Calculated properties

formula & method & distance to the nearest O atom (at its lowest site) [Å] & height above the clean surface's outermost atom (at its lowest site) [Å] & Bader charge (at its lowest site) [e] & magnitude of its Hirshfeld spin moment (at its lowest site) [μB] \\
\hline
a single Cl adatom on bare MgO(100) & r2SCAN+rVV10 & 2.36 & 2.21 & -0.51 & 0.45 \\